{"formula": "KAuBrCl2", "sg": "No. 12", "xc": "r2SCAN+rVV10", "electron effective mass along [001] [m₀]": 0.30, "conduction-band effective mass along b [m₀]": 0.61}
{"formula": "C8H8Cl2CoN2S2", "sg": "C2/c", "xc": "r2SCAN+rVV10", "electron effective mass at 12° from the normal to the bc plane [m₀]": 1.6, "me* (12° from [001]) [m₀]": 5.9, "conduction-band effective mass along b [m₀]": 21}